We ran r2SCAN+rVV10 on a bilayer of GaSe-type In2SSe (Se-In-In-S from the bottom) on InSe in AbbA CaaC stacking (sites lettered from the bottom, anions in capitals, strained to a common lattice) (remark: not checked against measurements) and found that its energy of the top of the valence band measured from the vacuum level on the upper side, at 0.19 of the distance from Γ to K is -6.176 eV, its VBM weight on layer 1 from the bottom is 49 %, its VBM weight on layer 2 from the bottom is 51 %, its vacuum-aligned CBM at the Gamma point (top-side vacuum reference) is -4.599 eV, its proportion of the conduction-band-edge state localised in layer 1 from the bottom is 35 % and its proportion of the conduction-band-edge state localised in layer 2 from the bottom is 65 %. When CHCHCHCHC on the Ni/Si-terminated NiSi(010) surface (b < a < c setting) is calculated with RPBE//rev-vdW-DF2 (remark: the same calculation in rev-vdW-DF2 missed its lab check; the surface itself rearranges), the E_f (vs. CH4(g), H2(g)) is 6.30 eV. We ran r2SCAN with semicore states on an In atom (bonded to 6 O at 2.07 to 2.41 Å) in amorphous InGaZnO_x (In/Ga/Zn molar ratio 5/1/3) (defect-free, melt-quenched sample 4) (remark: such values missed their lab check, which had only other elements; a learned potential made the glass) and found that its QCC C_Q for In-115 is -180 MHz. We ran DFT-r2SCAN on an In atom (with a share of the trapped electrons; neighbours O at 2.10, 2.12, 2.32 and 2.40 Å; nearest metal In at 2.77 Å; 2.47 Å from the defect) at interstitial H (charge -1; as a hydroxyl; nearest metals In at 2.5 Å, In at 2.7 Å, Ga at 2.8 Å, In at 2.8 Å and In at 2.9 Å) in amorphous InGaZnO_x (In/Ga/Zn molar ratio 2/2/1) (remark: such values missed their lab check, which had only other elements; a learned potential made the glass; metals trap two of the electrons, and in HSE06 such forms are almost never as stable as charge +1; the sign means little, as η is near 1) and found that its QCC C_Q for In-115 is -233 MHz and its EFG tensor asymmetry is 1. We ran rev-vdW-DF2 on a vacancy of S beside a vacancy of S in the same plane in free-standing monolayer WSSe (Janus 2H) (remark: not checked against measurements) and found that its neutral formation energy referenced to α-S is 6.36 eV. We ran DFT-PBEsol on a Ti3AlC(001)/amorphous HfO2/Ti3AlC(001) MIM structure (int. 1) (remark: one small model of the interface; the same calculation in HSE06 failed its lab check) and found that its ΦBn = EC(oxide) − EF(metal) is 0.75 eV. We ran r2SCAN-D4//ωB97X-D3(BJ) on the dissociative (e,2e) reaction of gas-phase InH2F leading to neutral InHF and the H⁺ ion (remark: not checked against measurements) and found that its thermodynamic threshold energy at 0 K is 16.40 eV. When the O-transfer step from adsorbed OBO to the Ru(0001) surface, OBO* → BO* + O* is calculated with rev-vdW-DF2 (remark: not checked against measurements), the ΔrE for separately adsorbed species is 0.06 eV.